1. silver pyrotungstate (P$\bar{1}$, triclinic): r2SCAN energy offset between the first and second valence bands 0.15 eV
2. Ag2CdSnS4 (Pc): r2SCAN+rVV10 energy offset between the first and second valence bands 0.01 eV
3. C15H9N (Fdd2): r2SCAN+rVV10 energy offset between the first and second valence bands 0.00 eV
4. T1-phase sodium metaniobate (Cmcm, orthorhombic): r2SCAN energy offset between the first and second valence bands 0.17 eV